{"formula": "Ge-H scission by OH⁻ (aq., Ge(SiH3)F2-H cluster for SiGe)", "case": "with 3 extra explicit water molecules and 1 M etchant, via an associative route", "xc": "ωB97M-V/SMD//B3LYP-D4", "remark": "this method missed its lab check", "electronic energy of the first intermediate relative to the separated reactants (adduct) [kJ/mol]": -123.7, "electronic energy of the second intermediate relative to the separated reactants (with the bond broken and a new group on the center) [kJ/mol]": 13.4, "electronic energy of the third transition state relative to the separated reactants (H transfer) [kJ/mol]": 18.2, "electronic energy of the product complex relative to the separated reactants [kJ/mol]": -126.6}
{"formula": "In–N bond oxidation in In(OH)2(H2O)-NH2 (InN cluster model) by aqueous Br2", "case": "stepwise oxidation mechanism, 3 additional explicit waters, etchant concentration 1 mol/L", "xc": "ωB97M-V/SMD//B3LYP-D4", "remark": "this method missed its lab check; includes the metal's uptake of water; the metal may hold too few waters", "electronic energy of the first intermediate relative to the separated reactants (with the bond whole and no new group other than water on the metal) [kJ/mol]": -82.1, "electronic energy of the second intermediate relative to the separated reactants (with the bond whole and no new group other than water on the metal after the oxidant has split) [kJ/mol]": -110.3, "electronic energy of the third transition state relative to the separated reactants (In-Br forms) [kJ/mol]": -90.9, "electronic energy of the third intermediate relative to the separated reactants (with the bond whole and a new group other than water on the metal after the oxidant has split) [kJ/mol]": -124.7, "electronic energy of the fourth transition state relative to the separated reactants (In-N breaks) [kJ/mol]": -88.9, "electronic energy of the product complex relative to the separated reactants [kJ/mol]": -149.8}
{"formula": "F⁻-induced Si–Sn bond scission in the SiGeSn model cluster SiF3-SnH3 in water", "case": "with 3 extra explicit water molecules and 1 M etchant, via an associative route", "xc": "ωB97M-V/SMD//B3LYP-D4", "remark": "this method missed its lab check", "electronic energy of the first intermediate relative to the separated reactants (adduct) [kJ/mol]": -91.5, "electronic energy of the second transition state relative to the separated reactants (Si-O forms) [kJ/mol]": -78.3, "electronic energy of the second intermediate relative to the separated reactants (adduct) [kJ/mol]": -96.9, "electronic energy of the third transition state relative to the separated reactants (Si-Sn breaks) [kJ/mol]": -85.8, "electronic energy of the third intermediate relative to the separated reactants (with the bond broken and a new group on the center) [kJ/mol]": -90.7, "electronic energy of the fourth transition state relative to the separated reactants (2 H transfers) [kJ/mol]": -71.1}